{"formula": "Hf2SnGeO8", "sg": "Immm", "xc": "DFT (PBEsol)", "remark": "without LO-TO splitting", "highest Γ-point phonon frequency [cm-1]": 778}
{"formula": "BiCr2LaO6", "sg": "#146", "case": "at p = 5 GPa", "xc": "LDA+U", "largest local spin magnetic moment μ_spin [Bohr magnetons]": 2.818}